With r²SCAN+rVV10, we obtain for the reaction Al* + 3 F* + 3 Hhfac(g) → Al vacancy + Al(hfac)3(g) + 3 HF(g) at a top Al atom (originally bonded to 6 F) on α-AlF3(01-12) at its sixfold site (1.92 nm² cell) (remark: this method missed its lab check on which materials etch) an overall reaction energy per removed atom of 4.21 eV.

With ωB97M-V//r²SCAN+rVV10, we obtain for the etch reaction MgO(s) + 2 HCl(g) + THF(g) → MgCl2(THF)(g) + H2O(g) of bulk solid MgO (space group Fm-3m) (remark: only r2SCAN+rVV10 has a lab check's verdict) an overall reaction energy per removed atom of 0.13 eV.

With ωB97M-V//r²SCAN+rVV10, we obtain for the etch reaction SnF4(s) + 2 NH3(g) → SnF2(NH2)2(g) + 2 HF(g) of bulk solid SnF4 (space group I4/mmm) (remark: only r2SCAN+rVV10 has a lab check's verdict) an overall reaction energy per removed atom of 2.63 eV.

Calculations on the reaction Y* + 3 F* + 2 SiI4(g) → Y vacancy + YFI2(g) + 2 SiFI3(g) at a top Y atom (originally bonded to 8 F) on YF3(010) surface (1.66 nm² surface cell) with r²SCAN+rVV10 (remark: this method missed its lab check on which materials etch) yield an overall reaction energy per removed atom of 5.53 eV.

With r²SCAN+rVV10, we obtain for the reaction Zr* + 4 F* + 2 H2(g) → Zr vacancy + ZrH2F2(g) + 2 HF(g) at a top Zr atom (originally bonded to 6 F) on β-ZrF4(-111) slab (1.80 nm² surface cell) (remark: this method missed its lab check on which materials etch) an overall reaction energy per removed atom of 7.37 eV.

Calculations on the reaction Hf* + 4 F* + 3 Ga(NMe2)3(g) → Hf vacancy + HfF(NMe2)3(g) + 3 GaF(NMe2)2(g) at a top Hf atom (originally bonded to 6 F) on amorphous HfF4 (1.39 nm² cell) with r²SCAN+rVV10 (remark: this method missed its lab check on which materials etch; one site of one small amorphous model) yield an overall reaction energy per removed atom of 4.24 eV.

Calculations on the etch reaction 1/2 Ga2O3(s) + 3 HCl(g) + 2 NMe3(g) → GaCl3(NMe3)2(g) + 1.5 H2O(g) of bulk Ga2O3 (space group C2/m) with rev-vdW-DF2//r²SCAN+rVV10 (remark: only r2SCAN+rVV10 has a lab check's verdict) yield an overall reaction energy per removed atom of -2.36 eV.

Calculations on the reaction Zr* + 4 F* + TMEDA(g) → Zr vacancy + ZrF4(TMEDA)(g) (TMEDA = tetramethylethylenediamine) at a top Zr atom (originally bonded to 6 F) on amorphous ZrF4 model (1.39 nm² surface cell) with r²SCAN+rVV10 (remark: not checked against measurements; one site of one small amorphous model) yield an overall reaction energy per removed atom of 0.93 eV.

With rev-vdW-DF2//r²SCAN+rVV10, we obtain for the reaction Ti* + 4 F* + 3 HI(g) → Ti vacancy + TiFI3(g) + 3 HF(g) at a top Ti atom (originally bonded to 4 O and 2 F) on anatase TiO2(101) fluorinated to 10.3 F per nm² (1.16 nm² surface cell) (remark: r2SCAN+rVV10 missed its lab check on which materials etch) an overall reaction energy per removed atom of 3.82 eV.

With RPBE//r²SCAN+rVV10, we obtain for the reaction Zr* + 4 F* + 2 SiBr4(g) → Zr vacancy + ZrF2Br2(g) + 2 SiFBr3(g) at a top Zr atom (originally bonded to 6 F; already out on the surface, 6.4 Å from its lattice site) on fluorinated monoclinic ZrO2(-111), with 18.0 F per nm² (in a rebuilt form of the surface, 1.33 nm² cell) (remark: r2SCAN+rVV10 missed its lab check on which materials etch; the surface has many rebuilt forms, and lower ones may exist; the surface is metastable, as it has a lower form) an overall reaction energy per removed atom of 0.45 eV.

With r²SCAN+rVV10, we obtain for the etch reaction MgCl2(s) + dmpe(g) → MgCl2(dmpe)(g) (dmpe = 1,2-bis(dimethylphosphino)ethane) of bulk solid MgCl2 (space group R-3m) an overall reaction energy per removed atom of 0.83 eV.

Calculations on the reaction Cu* + Br* + HCl(g) → Cu vacancy + CuCl(g) + HBr(g) at a top Cu atom (originally bonded to 3 Br) on CuBr(110) surface (1.78 nm² surface cell) with ωB97M-V//r²SCAN+rVV10 (remark: r2SCAN+rVV10 missed its lab check on which materials etch; the whole slab distorted, so it may not be the real surface) yield an overall reaction energy per removed atom of 3.11 eV.